First-principles data

inverse spinel SnZn2O4 [P4122, no. 91], Bi_{Zn}, Wyckoff position 4c, coordinated by 4 O at an average distance of 1.99 Å; r2SCAN with HSE06 band edges (remark: such peaks were too low in GaN); luminescence band maximum for radiative capture of an electron by the defect with charge +2 1.87 eV
substitutional fluorine impurity (F_O) in amorphous In-Ga-Zn-O of composition In:Ga:Zn = 3:2:1, O site with d(O–Ga) = 2.00 Å and d(O–In) = 2.15, 2.17, 2.23 Å in the defect-free cell, ε_F at CBM, μ = ½E(F2) and ½E(O2); DFT-HSE06 (remark: a learned potential made the glass; not checked against measurements; one site in one model; includes a lasting rearrangement of the glass); energy of formation for charge state -1 0.27 eV
amorphous form of InGaZnO4, In atom (bonded to 5 O; 3.89 Å from the defect) at interstitial H (charge -1; as a hydroxyl; nearest metals Ga at 2.4 Å, Zn at 2.6 Å, In at 2.8 Å, Ga at 3.1 Å and Zn at 3.3 Å); HSE06 on r2SCAN geometries (remark: such values missed their lab check, which had only other elements; a learned potential made the glass; metals trap two of the electrons, and in HSE06 such forms are almost never as stable as charge +1; includes a lasting rearrangement of the glass); ¹¹⁵In quadrupolar coupling constant C_Q -231 MHz
interstitial N2 in amorphous In-Zn-O (In:Zn = 1:2), relative to N2 in the gas phase, for E_F at the conduction band minimum; DFT-r2SCAN (remark: a learned potential made the glass; not checked against measurements; without dispersion); formation energy SD over void-adjacent sites (net charge 0) 0.46 eV